DFT results

Calculations on HfO₂ in space group Pca2₁ (No. 29) ((001) thin film under +2% biaxial strain) with r2SCAN+rVV10 yield an average Bader charge per Hf atom of 2.74 e and an average Bader charge per O atom of -1.37 e.